{"compound": "hydroxylated α-cristobalite SiO₂(101) (single silanols, 4.9 OH/nm²)", "system": "reaction O-H* + Si(OMe)4 + H2O → O-Si(OMe)3* + MeOH + H2O (first ligand exchange), 1.63 nm² surface cell", "method": "r²SCAN+rVV10", "remark": "not checked against measurements", "joint adsorption energy of both molecules before reaction, negative if bound [eV]": -1.92, "reaction energy from separated reactants to separated products [eV]": -0.74, "reaction energy from separated reactants to separated products at the most favorable site found [eV]": -0.87, "energy of reaction with all products still adsorbed, relative to the isolated reactants [eV]": -1.85, "product desorption energy, both gaseous products [eV]": 1.12}